Calculated properties

| crystal | method | remark | grain boundary energy [J/m²] |
|---|---|---|---|
| the Σ7 (321)[-111] symmetric tilt grain boundary in fcc Ir | PBEsol | the same calculation in r2SCAN missed its lab check | 1.681 |
| asymmetric 35.4° grain boundary (1 -4 1)/(-11 -4 5) (Σ27) in fcc Rh | PBEsol | not checked against measurements | 1.83 |